Calculated properties

* corundum-type In2O3 [R-3c], S on O's site: DD-RSH-CAM (remark: further charges may be stable) ε(4+/2+) − Ev 1.95 eV, Ec − ε(4+/2+) 1.76 eV, ε(2+/0) − Ev 2.10 eV, Ec − ε(2+/0) 1.61 eV
* CdZn4Te4S [Imm2], Li on Cd's site: DD-RSH-CAM ε(0/−) − Ev 0.05 eV, Ec − ε(0/−) 2.38 eV
* ZrRhSb [F-43m], Sb vacancy: DD-RSH-CAM ε(2−/3−) − Ev 1.24 eV, Ec − ε(2−/3−) 0.13 eV
* Zn2BaSi2O7 [Cmcm, #63], nitrogen substitutional on oxygen (NO), 8g site at (0.19, 0.97, 0.25): DD-RSH-CAM ε(+/0) − Ev 1.72 eV, Ec − ε(+/0) 5.94 eV, ε(0/−) − Ev 4.28 eV, Ec − ε(0/−) 3.37 eV